Computed values

Q: What does r²SCAN+rVV10 give for Mg1 N1 P1 S2 in Cmc2<sub>1</sub>, no. 36?
A: The mean atomic volume is 20 Å3/atom.

Task: estimate the r²SCAN+rVV10 result for Bi2TaO5 in P21/c.
Answer: enthalpy of formation -2.1 eV atom⁻¹

Q: What does DD-r²SCANH with spin-orbit coupling give for F1 Lu1 O3 Th1 in R-3m, no. 166?
A: The calculated energy gap is 7.4 eV.

Task: estimate the r²SCAN+U result for Au2 Co2 O5 in P4<sub>2</sub>mc, no. 105.
Answer: ρ 7.92 g/cc and E<sub>compound</sub> − E<sub>competing</sub> phases 166 meV/atom

Task: estimate the r²SCAN+rVV10 result for hexagonal nickel monoselenide.
Answer: B<sub>0</sub> 101 GPa

Q: What does HSE06 give for alpha-SrCr<sub>2</sub>O<sub>4</sub>?
A: The calculated minimum direct band gap is 4.83 eV.

Task: estimate the r2SCAN result for the (101) surface plane of Ge5 H8 N4 S10 Zn2 in I-4, no. 82 (remark: may be polar).
Answer: surface formation energy 0.2 J/m^2

Q: What does r2SCAN give for Co1 Mo1 Si1 in Cmcm, no. 63?
A: The magnetic moment is 0.0 μ_B/atom.

Task: estimate the r2SCAN result for the (011) surface plane of F1 Nb1 O3 Sn1 in Pna2<sub>1</sub>, no. 33.
Answer: surface formation energy 0.5 J/m^2

Q: What does r2SCAN give for B1 Ir2 Sc2 in I4/mmm, no. 139?
A: The ρ is 10.65 g/cc, the E<sub>compound</sub> − E<sub>competing</sub> phases is 228 meV/atom, the cohesive energy is 6.50 eV atom⁻¹ and the electronic DOS g(E<sub>F</sub>) is 0.38 per eV per atom.

Q: What does HSE06 fit to orders give for Ca5 Fe6 O14 in Cm, no. 8 (transition: Néel)?
A: The paramagnetic Curie temperature θ<sub>p</sub> by energy-mapping analysis with HSE06 is -781 K.

Task: estimate the r2SCAN result for CaRuO5 in P21/c.
Answer: mean atomic volume 14 Å3/atom

Q: What does r2SCAN give for CaAuOF in R3m?
A: The enthalpy of formation is -2.2 eV atom⁻¹.

Task: estimate the r2SCAN result for S4 Sc3 in Cmmm, no. 65.
Answer: magnetic moment 0.0 μ_B/atom

Q: What does r2SCAN give for In2W2O5 in C2/m?
A: The site magnetic moment (max.) is 0.09 μ_B, the saturation magnetization is 0.01 T and the absolute DOS spin polarization at E<sub>F</sub> is 67 %.

Q: What does r²SCAN+U give for O4 Ti1 V1 in P2/m, no. 10 (remark: the magnetic order is undecided)?
A: The magnetic moment is 0.2 μ_B/atom.